First-principles data

formula	symmetry	case	functional	result
intermetallic Ag5Li3	No. 123	at 3 gigapascals	DFT-r2SCAN	a 2.869 Å; c lattice constant 15.92 Å; ρ_calc 7.098 g/cm3; mean nearest-neighbour distance 2.782 Å; shortest Li–neighbor distance in the first coordination shell 2.694 Å; distance from Li to its farthest first-shell neighbor 2.905 Å
Sc2W	I4/mmm	-	PET-MAD-S 1.6 (machine-learned potential)	E_f 0.33 eV atom⁻¹
titanium cobalt ruthenium silicide (Ti3Co2RuSi3)	No. 38	-	DFT-PBEsol	atomic volume 13.0 Å³ per atom
magnesium hafnium nitride (MgHf3N)	No. 221	-	DFT (LDA)	VRH Poisson's ratio 0.286; longitudinal sound velocity vl (polycrystalline) 4.854 km/s; shear sound speed (polycrystalline) 2.659 km/s; Debye temperature derived from elastic moduli 344.5 K